First-principles data

We ran rev-vdW-DF2 on an ordered monolayer of the thiol C6HF5S (R-SH → RS* + ½ H2, R = pentafluorophenyl) on unmodified aluminum (111) (1-molecule cell, 2.9 molecules/nm²) (remark: not checked against measurements; a thicker slab binds a little more weakly) and found that its monolayer formation energy per molecule from the uncoated substrate and the vapor (negative values favorable) is -1.51 eV and its SAM formation energy per area vs the unfunctionalized surface and gas-phase precursor (favorable when negative) is -4.4 eV/nm².
We ran r2SCAN+rVV10 on rev-vdW-DF2 geometries on an ordered monolayer of the thiol C10H5F17S (R-SH → RS* + H*, R = 1H,1H,2H,2H-perfluorodecyl, H* on a surface anion) on adsorbate-free rutile-type TiO2(110) (2-molecule cell, 2.09 molecules/nm²) (remark: not checked against measurements; sensitive to the slab's thickness) and found that its monolayer formation energy per molecule from the uncoated substrate and the vapor (negative values favorable) is -1.89 eV.